Computed values

compound, space group, functional, "κ-weighted median phonon MFP (r2SCAN, BTE, 300 K) [nm]", proportion of heat-carrying phonon scattering due to four-phonon interactions in an r2SCAN BTE calculation at room temperature [%]
ZnCo3S4, P-4m2, r2SCAN, 379.6, 18.1
Mn₂SnS₄, Cmmm, r2SCAN, 27.0, 7.7
gadolinium aluminate perovskite, Pnma, r2SCAN, 82.9, 4.7
Bi2W2O9, Pbcn, r2SCAN, 3.9, 13.0
ZnRuO₄, P2/c, r2SCAN, 17.1, 7.0